Computed values

With r²SCAN ΔSCF on r²SCAN+rVV10 geometries, we obtain for an Ir atom (bonded to 9 C) of gaseous (1,5-cyclooctadiene)(ethylcyclopentadienyl)iridium (Ir(EtCp)(cod)) (isolated molecule) (remark: its lab check passed, but lacked some of these elements; less sure for a transition metal in a compound) a core-level Ir 4f7/2 binding-energy shift (relative to Ir bonded to 6 O in gaseous Ir(acac)3) of -0.73 eV, an initial-state part of the Ir 4f7/2 shift (relative to Ir bonded to 6 O in gaseous Ir(acac)3) of -0.64 eV and a final-state (screening) part of the Ir 4f7/2 shift (relative to Ir bonded to 6 O in gaseous Ir(acac)3) of -0.09 eV.